{"compound": "TiSrN2", "space_group": "P4/nmm", "system": "Nb incorporated on the Ti sublattice", "method": "HSE06 hybrid DFT", "remark": "further charges may be stable", "(+1/0) defect level above the top of the valence band [eV]": 1.96, "(+1/0) defect level below the bottom of the conduction band [eV]": 0.00}
{"compound": "SrCaC2O6", "space_group": "Pmc21", "system": "vacancy on the O sublattice, on the 2b lattice site at 0.5, 0.15, 0.88", "method": "HSE06 hybrid DFT", "(-1/-2) defect level above the top of the valence band [eV]": 6.68, "(-1/-2) defect level below the bottom of the conduction band [eV]": 0.11}